Calculated properties

According to G0W0@ωB97X-D3(BJ)//ωB97X-D3(BJ), gaseous P(CF3)3 (name: tris(trifluoromethyl)phosphine) (remark: not checked against measurements) has an ionisation energy of occupied level 8, counted from the highest, degenerate levels grouped of 20.2 eV, an ionisation energy of occupied level 9, counted from the highest, degenerate levels grouped of 20.9 eV, an ionisation energy of occupied level 10, counted from the highest, degenerate levels grouped of 21.1 eV, an ionisation energy of occupied level 11, counted from the highest, degenerate levels grouped of 22.7 eV, an ionisation energy of occupied level 12, counted from the highest, degenerate levels grouped of 24.2 eV and an ionisation energy of occupied level 13, counted from the highest, degenerate levels grouped of 25.4 eV.